First-principles data

| formula | case | theory | remark | reverse rate per second, log10, at T = 125 °C | reverse rate per second, log10, at T = 400 °C |
|---|---|---|---|---|---|
| a Si dangling bond (backed by three C) near the interface of SiO2 on the polar faces of 4H-SiC | 0.8 Å into the 4H-SiC from interface 1, the Si face, (0001), of 4H-SiC against SiO2, total charge +1, reaction: Si-F → bare Si + F in a nearby bond | r2SCAN + transition-state theory with a kT/h prefactor | one path at one site in one model; the bonds that change differ from those named; not checked against measurements | -11.6 | -1.4 |